Cs2I6O18Pt [R-3]
functional: hybrid DFT (HSE06)
computed band gap Eg: 4.04 eV

CuNaPaSe4 [P2_1/m]
functional: DFT (r2SCAN)
D(EF): 0.12 per eV per atom

Al2LiN4P [I-42m]
functional: r2SCAN with spin–orbit coupling
spin splitting of the valence band: 0.00 meV
spin-splitting energy ΔE (CB): 0.00 meV

HgPb2Y [P4/mmm]
functional: DFT (r2SCAN)
Fermi-level density of states g(EF) in the presence of SOC: 0.54 per eV per atom